Calculated properties

Compound & Symmetry & Functional & Elastic constant C44 [GPa] & Poisson's ratio (Hill average) & Longitudinal speed of sound in a polycrystal [km/s] & Transverse speed of sound in a polycrystal [km/s] & Elastic Debye temperature [K] \\
\hline
MgN$_4$Zr$_3$ & #139 & MACE-MPA-0 (machine-learned potential) & 129.0 & 0.235 & 7.891 & 4.642 & 672.7 \\
GeLuTe & #129 & PET-MAD-S 1.6 (machine-learned potential) & 43.72 & 0.203 & 3.636 & 2.221 & 253.5 \\
ordered In$_{1.5}$Al$_{0.5}$AsBi & #156 & PET-OMat-S (machine-learned potential) & 15.77 & 0.328 & 3.132 & 1.584 & 164.8 \\
BiF$_6$Ga & #148 & PET-MAD-S 1.6 (machine-learned potential) & 35.80 & 0.168 & 2.875 & 1.816 & 244.5 \\